DFT results

Q: What does r2SCAN+rVV10 give for RbPd2Te3 (R-3m, rhombohedral)?
A: The electric field gradient (EFG) V_zz at rubidium nuclei is -2.22 ×10²¹ V/m², the rubidium electric field gradient (EFG) asymmetry parameter is 0.00, the unsigned quadrupole coupling constant (QCC) of Rb is 7.16 MHz, the max. NQR freq. (Rb) is 3.58 MHz, the electric field gradient (EFG) V_zz at tellurium nuclei is -12.0 ×10²¹ V/m² and the tellurium electric field gradient (EFG) asymmetry parameter is 0.40.

Task: estimate the r²SCAN result for MnRh3S4 (P-43m, cubic).
Answer: electric field gradient (EFG) V_zz at manganese nuclei 0.08 ×10²¹ V/m², manganese electric field gradient (EFG) asymmetry parameter 0.00, unsigned quadrupole coupling constant (QCC) of Mn 0.607 MHz, max. NQR freq. (Mn) 0.182 MHz, electric field gradient (EFG) V_zz at rhodium nuclei -3.24 ×10²¹ V/m² and rhodium electric field gradient (EFG) asymmetry parameter 0.31

Task: estimate the r2SCAN+rVV10 result for Ca2LaInN (P4/mmm, tetragonal).
Answer: electric field gradient (EFG) V_zz at calcium nuclei -6.85 ×10²¹ V/m², calcium electric field gradient (EFG) asymmetry parameter 0.14, unsigned quadrupole coupling constant (QCC) of Ca 6.76 MHz, max. NQR freq. (Ca) 1.45 MHz, electric field gradient (EFG) V_zz at lanthanum nuclei -31.5 ×10²¹ V/m² and lanthanum electric field gradient (EFG) asymmetry parameter 0.00

Task: estimate the r²SCAN result for Zr8Fe3Cu (C222, orthorhombic).
Answer: electric field gradient (EFG) V_zz at copper nuclei -1.22 ×10²¹ V/m², copper electric field gradient (EFG) asymmetry parameter 0.38, unsigned quadrupole coupling constant (QCC) of Cu 6.48 MHz and max. NQR freq. (Cu) 3.31 MHz

Task: estimate the r2SCAN+U result for Cs2PuBr4Cl2 (C2/m).
Answer: electric field gradient (EFG) V_zz at cesium nuclei -0.39 ×10²¹ V/m², cesium electric field gradient (EFG) asymmetry parameter 0.39, unsigned quadrupole coupling constant (QCC) of Cs 0.032 MHz, max. NQR freq. (Cs) 0.007 MHz, electric field gradient (EFG) V_zz at bromine nuclei 12.3 ×10²¹ V/m² and bromine electric field gradient (EFG) asymmetry parameter 0.40

Task: estimate the r²SCAN result for Rh2SnGe (P2_1/c, monoclinic).
Answer: electric field gradient (EFG) V_zz at tin nuclei 9.74 ×10²¹ V/m², tin electric field gradient (EFG) asymmetry parameter 0.94, electric field gradient (EFG) V_zz at germanium nuclei -6.62 ×10²¹ V/m², germanium electric field gradient (EFG) asymmetry parameter 0.80, unsigned quadrupole coupling constant (QCC) of Ge 31.4 MHz and max. NQR freq. (Ge) 4.95 MHz

Task: estimate the r2SCAN+rVV10 result for K3BiSe3 (P2_13, cubic).
Answer: electric field gradient (EFG) V_zz at bismuth nuclei -28.3 ×10²¹ V/m², bismuth electric field gradient (EFG) asymmetry parameter 0.00, unsigned quadrupole coupling constant (QCC) of Bi 289 MHz, max. NQR freq. (Bi) 48.1 MHz, electric field gradient (EFG) V_zz at selenium nuclei 31.6 ×10²¹ V/m² and selenium electric field gradient (EFG) asymmetry parameter 0.16

Task: estimate the r²SCAN result for Ba5Re3O15(NO3) (P63cm).
Answer: electric field gradient (EFG) V_zz at rhenium nuclei 42.4 ×10²¹ V/m², rhenium electric field gradient (EFG) asymmetry parameter 0.09, unsigned quadrupole coupling constant (QCC) of Re 1987 MHz, max. NQR freq. (Re) 595 MHz, electric field gradient (EFG) V_zz at nitrogen nuclei 0.53 ×10²¹ V/m² and nitrogen electric field gradient (EFG) asymmetry parameter 0.00